Computed values

With r²SCAN, we obtain for RbLa3Hf4Ta2Te2O24 (P-3) a calculated density of 6.77 g/cc, a decomposition energy (negative if stable) of 60 meV per atom and a cohesive energy per atom of 6.53 eV per atom.